According to r2SCAN+rVV10//rev-vdW-DF2, CH3NHCH2CH2N(CH3)CH3 adsorbed on Ni/Si-terminated NiSi(111) (remark: the same calculation in rev-vdW-DF2 missed its lab check) has an E_ads (negative if bound) of -2.14 eV and a ΔEf (vs. CH4(g), NH3(g), H2(g)) of 3.47 eV.
According to ωB97M-V//r2SCAN+rVV10, AlI3 bound to hydroxylated α-Al2O3(0001), areal density of bridging OH 15.3/nm² (coverage 0.73 per nm², intact) (remark: not checked against measurements; counts from the monomer, though the vapour can be largely dimers) has an adsorption energy E_ads (negative = exothermic) of -3.14 eV.
At the RPBE//rev-vdW-DF2 level, CH3CCC(CH3)O(ads) on Mo(110) (remark: the same calculation in rev-vdW-DF2 missed its lab check) shows an E_ads (negative if bound) of -3.30 eV and a ΔEf (vs. CH4(g), H2O(g), H2(g)) of 4.58 eV.
At the rev-vdW-DF2//r2SCAN+rVV10 level, AsH3 on the clean rutile TiO2(110) surface (coverage 0.87 per nm², intact) (remark: not checked against measurements; depends on the slab's thickness) shows an adsorption energy E_ads (negative = exothermic) of -0.58 eV.